Calculated properties

| compound | case | functional | Sn-P bond length (4 nearest P atoms) [Å] | force constant k of the Sn–P stretch (4 nearest P atoms) [eV/Å²] |
|---|---|---|---|---|
| GaP | Sn_Ga center, charge state +1 | HSE06 hybrid DFT | 2.49 | 8.0 |